Relaxed structures from a DFT study of an O vacancy near the interface of SiO2 on the polar faces of 4H-SiC (model 3)

They can include metastable forms and reference structures, such as a clean host or a free molecule. Learned potentials proposed many of the starting structures, and made any amorphous part.

A periodic cell (C182H16O123Si238, charge +1, net moment 1 μB), relaxed in HSE06:
559
Lattice="10.6704 11.089 0 -11.524 11.089 0 -0.2774 0.1456 26.3739" pbc="T T T"
C 4.122 4.501 0.606
C 3.269 7.494 0.593
C 3.686 15.588 0.636
C 2.846 18.572 0.6
C -0.971 3.016 0.736
C 1.152 5.224 0.75
C -5.59 9.643 0.692
C 5.505 9.656 0.686
C -3.495 11.878 0.685
C 7.605 11.885 0.674
C -6.496 12.616 0.707
C 4.596 12.619 0.714
C -1.397 14.104 0.743
C -4.387 14.857 0.682
C 6.695 14.855 0.691
C 0.036 0.056 0.756
C 1.955 2.185 0.751
C -1.806 5.97 0.795
C -4.79 6.709 0.779
C 6.31 6.716 0.766
C 0.33 8.175 0.8
C -2.587 8.981 0.821
C 8.51 8.981 0.822
C -8.686 10.413 0.841
C 2.406 10.417 0.841
C -0.393 11.147 0.76
C 1.527 13.276 0.762
C 0.723 16.313 0.762
C -2.23 17.06 0.804
C -0.095 19.263 0.803
Si -7.812 13.844 1.237
Si 0.724 3.5 1.341
Si -2.256 4.245 1.323
Si 2.864 5.745 1.265
Si -6.09 7.94 1.314
Si 5.008 7.948 1.301
Si -6.911 10.885 1.287
Si 4.181 10.89 1.29
Si -1.756 12.356 1.285
Si 9.343 12.357 1.28
Si -4.789 13.12 1.314
Si 6.306 13.118 1.317
Si 3.282 13.843 1.254
Si -2.677 15.335 1.331
Si -5.676 16.075 1.305
Si 5.414 16.073 1.322
Si 2.432 16.833 1.284
Si -0.109 6.458 1.37
Si -3.073 7.206 1.353
Si 2.025 8.664 1.379
Si -0.871 9.449 1.413
Si -3.924 10.183 1.375
Si 7.175 10.188 1.367
Si 0.296 14.59 1.35
Si -0.535 17.548 1.379
Si -3.498 18.297 1.356
Si 1.601 19.749 1.38
Si -1.297 20.537 1.413
Si -9.9 11.636 1.627
Si 1.194 11.637 1.631
C 0.744 3.499 3.233
C -2.247 4.237 3.218
C 2.883 5.732 3.177
C -3.084 7.217 3.237
C -6.092 7.941 3.209
C 5.007 7.944 3.199
C -3.934 10.162 3.247
C 7.164 10.164 3.241
C -6.931 10.888 3.203
C 4.164 10.889 3.204
C -1.798 12.366 3.208
C 9.3 12.366 3.204
C -4.799 13.112 3.204
C 6.297 13.11 3.206
C -7.804 13.852 3.166
C 3.291 13.851 3.178
C 0.317 14.589 3.241
C -2.672 15.327 3.224
C -5.667 16.07 3.196
C 5.427 16.069 3.208
C 2.453 16.821 3.192
C -3.511 18.306 3.239
C -0.101 6.459 3.254
C 2.036 8.667 3.265
C -0.924 9.427 3.29
C -0.528 17.55 3.262
C 1.611 19.756 3.267
C -1.349 20.516 3.29
C -9.912 11.633 3.417
C 1.184 11.633 3.421
Si 2.457 4.002 3.824
Si -3.525 5.475 3.838
Si 4.582 6.217 3.827
Si 6.72 8.434 3.847
Si -5.226 11.388 3.847
Si 5.872 11.387 3.846
Si -3.089 13.6 3.839
Si 8.009 13.598 3.836
Si -6.09 14.346 3.818
Si 5.006 14.344 3.824
Si 2.027 15.092 3.835
Si -3.951 16.565 3.839
Si 4.152 17.305 3.839
Si 0.308 1.794 3.906
Si -0.536 4.735 3.857
Si 1.608 6.943 3.866
Si -1.375 7.696 3.877
Si -4.378 8.433 3.851
Si -7.358 9.171 3.864
Si 3.74 9.169 3.859
Si 0.764 9.886 3.945
Si -2.222 10.654 3.874
Si 8.877 10.653 3.873
Si -8.181 12.139 3.885
Si 2.914 12.138 3.889
Si -0.12 12.884 3.91
Si -0.963 15.827 3.866
Si 1.18 18.035 3.877
Si -1.801 18.787 3.883
Si 0.338 20.976 3.947
C 2.46 3.998 5.729
C -3.523 5.473 5.734
C 4.585 6.216 5.725
C -4.379 8.428 5.744
C 6.72 8.428 5.741
C -5.226 11.384 5.741
C 5.873 11.381 5.74
C -3.09 13.601 5.738
C 8.007 13.599 5.735
C -6.083 14.344 5.72
C 5.012 14.343 5.723
C 2.032 15.089 5.739
C -3.948 16.564 5.736
C 4.156 17.305 5.735
C 0.318 1.786 5.786
C -0.528 4.737 5.751
C 1.609 6.948 5.759
C -1.38 7.694 5.768
C -7.361 9.174 5.759
C 3.738 9.172 5.754
C 0.758 9.9 5.819
C -2.232 10.648 5.766
C 8.866 10.646 5.765
C -8.197 12.134 5.772
C 2.9 12.133 5.775
C -0.11 12.877 5.79
C -0.954 15.829 5.76
C 1.182 18.041 5.769
C -1.806 18.784 5.773
C 0.332 20.99 5.82
Si -4.802 13.11 6.348
Si 6.295 13.109 6.346
Si -5.66 16.071 6.344
Si 5.436 16.071 6.346
Si 0.756 3.512 6.378
Si -2.236 4.24 6.351
Si 2.887 5.717 6.364
Si -0.098 6.46 6.376
Si -3.093 7.197 6.359
Si -6.086 7.936 6.369
Si 5.014 7.934 6.362
Si 2.041 8.666 6.397
Si -0.958 9.414 6.402
Si 7.155 10.147 6.367
Si -3.945 10.15 6.366
Si -6.928 10.894 6.381
Si 4.172 10.892 6.375
Si -9.915 11.641 6.401
Si 1.181 11.642 6.397
Si -1.815 12.374 6.379
Si 9.284 12.372 6.38
Si -7.784 13.861 6.365
Si 3.312 13.862 6.367
Si 0.328 14.603 6.385
Si -2.662 15.332 6.357
Si 2.457 16.81 6.377
Si -0.524 17.554 6.39
Si -3.517 18.289 6.364
Si 1.612 19.759 6.41
Si -1.382 20.504 6.411
C -2.228 4.243 8.233
C -3.088 7.196 8.243
C -4.803 13.104 8.235
C 6.292 13.103 8.23
C -7.791 13.858 8.248
C -2.653 15.334 8.241
C -5.662 16.071 8.232
C 5.433 16.07 8.233
C -3.51 18.29 8.249
C 0.761 3.509 8.268
C 2.882 5.718 8.256
C -0.093 6.468 8.267
C -6.089 7.932 8.257
C 5.011 7.931 8.253
C 2.036 8.669 8.289
C -0.957 9.417 8.296
C -3.944 10.142 8.257
C 7.156 10.137 8.256
C -6.936 10.89 8.264
C 4.164 10.889 8.258
C -9.92 11.641 8.296
C 1.176 11.641 8.295
C -1.811 12.369 8.257
C 9.288 12.365 8.256
C 3.304 13.858 8.251
C 0.332 14.6 8.277
C 2.453 16.811 8.269
C -0.517 17.562 8.281
C 1.606 19.764 8.298
C -1.38 20.507 8.302
Si -4.369 14.839 8.83
Si 6.727 14.838 8.827
Si 2.041 2.279 8.913
Si -0.951 2.998 8.866
Si 4.153 4.484 8.879
Si 1.18 5.233 8.899
Si -1.801 5.973 8.866
Si -4.794 6.707 8.858
Si 6.31 6.708 8.859
Si 3.312 7.429 8.898
Si 0.327 8.186 8.914
Si -2.666 8.909 8.896
Si -5.656 9.656 8.88
Si 5.446 9.654 8.876
Si -8.641 10.401 8.915
Si 2.461 10.399 8.892
Si -0.541 11.148 8.911
Si 10.562 11.144 8.927
Si -3.514 11.871 8.865
Si 7.582 11.867 8.856
Si -6.52 12.622 8.869
Si 4.576 12.622 8.864
Si 1.612 13.372 8.91
Si -1.379 14.089 8.875
Si 3.723 15.575 8.883
Si 0.751 16.325 8.914
Si -2.225 17.067 8.878
Si 2.878 18.528 8.916
Si -0.098 19.284 8.944
Si -3.08 20.001 8.916
C -0.95 2.988 10.746
C -3.939 3.749 10.691
C -4.787 6.709 10.735
C -3.51 11.858 10.747
C 7.574 11.854 10.728
C -4.364 14.84 10.693
C -5.206 17.801 10.737
C -0.116 0.063 10.838
C 4.144 4.485 10.773
C 1.175 5.237 10.8
C -1.783 5.977 10.752
C 3.306 7.418 10.811
C 0.331 8.2 10.837
C -2.664 8.893 10.808
C -5.657 9.649 10.766
C 5.439 9.648 10.765
C -8.643 10.408 10.81
C 2.455 10.401 10.79
C -0.548 11.151 10.829
C -6.528 12.621 10.754
C 4.562 12.619 10.751
C -9.479 13.376 10.822
C 1.615 13.376 10.829
C -1.377 14.076 10.758
C 3.712 15.572 10.776
C 0.746 16.323 10.816
C -2.206 17.07 10.762
C 2.869 18.526 10.821
C -3.07 19.991 10.83
C -0.091 19.298 10.864
Si -2.22 4.239 11.296
Si -5.229 4.979 11.293
Si -4.802 13.11 11.281
Si 6.294 13.106 11.271
Si -2.649 15.335 11.302
Si -5.652 16.072 11.293
Si 0.736 3.511 11.401
Si -0.092 6.464 11.441
Si -3.085 7.144 11.417
Si -6.078 7.916 11.381
Si 5.028 7.916 11.377
Si 2.06 8.677 11.407
Si -0.979 9.421 11.422
Si -3.951 10.138 11.378
Si 7.154 10.136 11.378
Si -6.928 10.891 11.389
Si 4.171 10.891 11.382
Si -9.92 11.649 11.435
Si 1.178 11.648 11.382
Si -1.85 12.39 11.45
Si 9.238 12.379 11.42
Si 0.302 14.6 11.42
Si -3.501 18.245 11.428
Si 2.87 5.691 11.46
Si -9.049 8.7 11.488
Si -7.763 13.864 11.461
Si 3.334 13.864 11.465
Si 2.445 16.799 11.458
Si -0.515 17.567 11.46
Si -1.377 20.526 11.511
C -2.194 4.253 13.118
C -4.802 13.086 13.091
C 6.283 13.083 13.08
C -2.62 15.345 13.121
C -5.671 16.08 13.106
C 5.422 16.073 13.107
C 0.706 3.523 13.281
C -3.079 7.098 13.34
C -6.069 7.882 13.254
C 5.021 7.884 13.25
C -3.954 10.109 13.252
C 7.135 10.11 13.252
C -6.903 10.886 13.275
C 4.18 10.886 13.275
C -9.92 11.687 13.318
C 1.178 11.654 13.309
C 9.18 12.393 13.347
C 0.279 14.595 13.309
C 2.861 5.678 13.421
C -0.068 6.483 13.363
C -9.016 8.733 13.422
C 2.09 8.701 13.383
C -0.985 9.437 13.411
C -1.883 12.404 13.422
C -7.727 13.874 13.44
C 2.441 16.79 13.397
C -0.488 17.58 13.379
C -3.499 18.197 13.353
C 3.352 13.867 13.451
C -1.373 20.554 13.473
Si 0.759 9.922 13.619
Si 0.235 1.803 13.836
Si -2.819 2.653 13.843
Si 4.631 6.14 13.848
Si -4.36 8.347 13.829
Si 6.74 8.352 13.83
Si -5.197 11.424 13.772
Si 5.897 11.422 13.76
Si -0.592 4.753 13.88
Si -3.569 5.256 13.862
Si -8.164 12.116 13.914
Si 2.928 12.103 13.933
Si -0.146 12.88 13.921
Si -3.248 13.759 13.868
Si -5.876 14.395 13.875
Si 5.218 14.389 13.875
Si -1.02 15.857 13.883
Si -3.991 16.359 13.864
Si 4.204 17.23 13.853
Si 2.388 3.913 14.025
Si 1.638 6.979 14.014
Si -1.399 7.654 13.98
Si -7.239 9.163 13.96
Si 3.869 9.169 13.957
Si -2.335 10.67 13.994
Si 8.773 10.666 13.99
Si 1.968 15.057 13.999
Si 1.225 18.098 14.027
Si -1.811 18.776 14.007
Si -10.292 10.003 14.063
C -3.939 3.727 15.086
C -4.37 14.834 15.092
O 0.079 1.902 15.446
O -4.381 8.232 15.45
O -5.038 11.635 15.385
O 5.993 11.638 15.378
O -0.906 4.851 15.509
O 4.851 5.943 15.455
H -1.403 7.693 15.461
O 6.704 8.25 15.453
O -8.102 11.935 15.535
O 2.862 11.885 15.541
O 0.018 12.845 15.545
O -1.364 15.933 15.5
O 4.408 17.001 15.463
H -1.834 18.747 15.489
O 1.767 7.274 15.635
O -6.852 9.131 15.587
O 4.225 9.134 15.582
O -2.617 10.635 15.629
O 8.437 10.692 15.621
O 1.641 14.931 15.627
O 2.054 3.649 15.654
O -10.091 10.262 15.705
O 1.361 18.301 15.66
H -3.934 3.721 16.17
H -4.373 14.836 16.177
Si 7.09 11.102 16.443
Si 1.015 2.673 16.506
Si -5.534 8.714 16.479
Si 5.55 8.731 16.478
Si -3.967 11.07 16.455
Si -9.134 11.272 16.589
Si 0.758 13.884 16.55
Si -0.581 4.921 17.095
Si 4.698 6.043 17.05
Si 3.036 12.205 17.121
Si -1.031 15.99 17.081
Si 4.271 17.106 17.064
Si 1.862 6.814 17.192
Si 1.429 17.861 17.217
O -4.781 9.917 17.265
O 6.284 9.944 17.26
O -9.826 12.558 17.317
O 0.574 5.948 17.438
O 3.155 5.904 17.441
O -0.428 14.533 17.439
O 0.033 3.481 17.503
O -5.863 7.495 17.483
O 5.213 7.522 17.489
O -3.576 12.243 17.471
O 7.437 12.287 17.457
O 1.778 13.154 17.549
O 0.143 16.984 17.457
O 2.738 16.977 17.491
O -8.394 10.549 17.812
O -6.052 15.934 17.772
O 5.039 15.9 17.795
O 2.859 10.823 17.945
O -1.748 5.515 18.05
O -2.203 16.583 18.028
O 1.843 7.921 18.366
O 1.389 18.946 18.412
Si -3.911 12.747 18.95
O -4.502 14.249 18.943
Si 7.164 12.739 18.964
O 6.623 14.259 19.016
Si -5.804 15.177 19.176
Si 5.314 15.185 19.22
O -0.541 7.678 19.42
Si -8.528 10.545 19.426
Si -1.89 17.358 19.449
O -1.008 18.733 19.432
Si -1.448 6.316 19.46
Si 2.628 10.592 19.532
O -7.06 14.259 19.616
Si 0.955 8.261 19.698
O -4.981 11.769 19.682
O 6.085 11.778 19.711
O 8.576 12.622 19.747
O 4.078 14.266 19.724
Si 0.487 19.312 19.722
O -9.946 9.834 19.833
O 1.19 9.873 19.812
O -2.527 12.723 19.786
O -7.272 9.638 19.918
O -2.897 6.762 19.99
O 3.838 9.607 19.981
O -3.336 17.769 20.017
O -8.478 12.041 20.059
O -5.061 5.251 20.301
O 2.663 12.041 20.262
O -5.524 16.297 20.299
O -0.682 5.24 20.408
O -1.098 16.259 20.352
O -5.223 7.896 20.485
O 5.899 7.859 20.533
Si -4.303 6.6 20.759
Si -7.685 13.277 20.753
Si -4.74 17.621 20.787
Si 3.476 13.298 20.89
Si -6.321 8.953 21.031
O 1.433 7.667 21.136
Si 4.812 8.927 21.079
O 0.947 18.726 21.171
Si -5.244 11.701 21.291
Si 5.89 11.692 21.331
Si 8.682 12.718 21.35
Si -2.477 12.801 21.394
O -1.583 3.12 21.741
O -5.512 10.172 21.743
O -6.503 12.636 21.654
O -8.6 14.158 21.743
Si -0.732 4.475 21.829
O 5.619 10.159 21.77
O 4.677 12.658 21.764
O -2.11 14.295 21.835
Si -1.159 15.593 21.821
O 2.558 14.167 21.872
O -7.275 8.142 22.041
O 9.726 11.676 21.991
O -1.41 11.77 22.018
O -3.929 12.35 21.975
O 7.237 12.306 21.974
O 2.801 5.716 22.095
O 3.863 8.122 22.094
O 2.366 16.804 22.118
O -3.973 6.429 22.335
Si 2.497 7.294 22.302
Si 2.052 18.382 22.305
O 0.276 15.228 22.433
O -4.414 17.407 22.361
O 0.71 4.174 22.459
Si 2.311 4.27 22.625
Si 1.864 15.373 22.675
O -1.521 5.426 22.842
O -1.857 16.676 22.774
O 8.787 9.586 23.278
O -2.356 9.668 23.282
Si -2.878 6.007 23.433
Si 9.515 11.023 23.448
Si -3.264 17.049 23.428
Si -1.603 11.09 23.463
O 2.023 7.622 23.854
O 1.615 18.691 23.871
O -11.216 11.032 24.128
O -0.133 11.057 24.129
O 2.735 4.195 24.202
O -2.381 7.294 24.257
O 2.222 15.328 24.266
O -2.924 18.329 24.331
Si -3.013 8.741 24.432
Si -3.465 19.816 24.438
O -3.482 5.023 24.531
O 6.452 8.675 24.525
O 8.591 11.873 24.454
O -2.503 11.952 24.482
O -3.695 15.923 24.475
O -4.615 8.594 24.561
O -6.218 15.284 24.612
O -7.109 9.088 24.701
O 3.957 9.137 24.705
O -5.116 11.069 24.681
O 5.93 11.157 24.693
O -4.46 13.489 24.69
O 6.803 13.567 24.67
O 4.789 15.123 24.654
O 4.068 6.427 24.77
O 3.672 17.477 24.786
Si 3.927 4.844 25.111
Si -7.909 7.717 25.064
Si 3.166 7.755 25.055
Si 3.471 15.901 25.146
Si -5.69 9.65 25.214
Si 5.379 9.712 25.203
Si -3.942 12.075 25.209
Si 7.172 12.102 25.192
Si -4.757 14.962 25.201
Si 6.295 14.973 25.215
Si -10.699 11.485 25.577
Si 0.393 11.493 25.581
O 1.365 1.967 25.727
O 0.939 13.06 25.737
O -2.533 9.414 25.813
O 8.56 9.396 25.812
O -9.352 10.555 25.808
O 1.737 10.557 25.808
H -1.214 3.183 26.013
H 0.819 5.361 26.026
H 6.053 6.866 26.045
H -6.763 12.742 25.983
H 4.321 12.75 25.991
H -1.638 14.274 26.02
H 0.397 16.45 26.038
H -2.054 6.138 26.079
H -5.05 6.851 26.059
H 0.051 8.335 26.077
H -2.476 17.223 26.089
H -0.374 19.419 26.08
